body-centered cubic potassium, -1% [110] uniaxial strain by LDA => DOS within ~0.2 eV of E_F 0.662 states/eV per atom, Fermi-surface average of v_F 8.675 10⁵ m/s, isotropically averaged Drude plasma energy 4.700 eV, direction-averaged ρλ 19.16 10⁻¹⁶ Ω m², energy relative to the unstrained structure 0.055 meV atom⁻¹, tension-positive uniaxial stress -0.054 GPa [measured: unstrained K (Im-3m): plasma energy 3.9 eV]
W2RhTa [P4/mmm] by PBEsol => crystallographic density D_x 17.20 g/cm^3, avg. NN distance r_NN 2.679 Å, length of lattice vector a 3.789 Å, length of lattice vector c 4.381 Å, average distance from the W site to its 12 nearest neighbors 2.824 Å
Ag2NaSb [Fm-3m] by PBEsol+SOC => DOS within ~0.2 eV of E_F 0.132 states/eV per atom
fluorite-type barium chloride by optB88-vdW => electron effective mass 0.32 m₀